Q: What does HSE06 ΔSCF on r2SCAN geometries give for an In atom (with a share of the trapped electrons; neighbours O at 2.07, 2.11 and 2.12 Å; nearest metal In at 2.77 Å; 1.46 Å from the defect) at an O vacancy (charge 0; the missing O was bonded to 3 In and 1 Zn; nearest metals In at 1.5 Å, In at 2.0 Å, Zn at 2.8 Å, In at 2.8 Å and In at 3.3 Å) in low-density amorphous structure of InGaZnO₄ at 5.24 grams per cubic centimetre (remark: not checked against measurements; a learned potential made the glass)?
A: The In 3d chemical shift in binding energy, referenced to the average of all In sites in the defect-free film is -0.19 eV.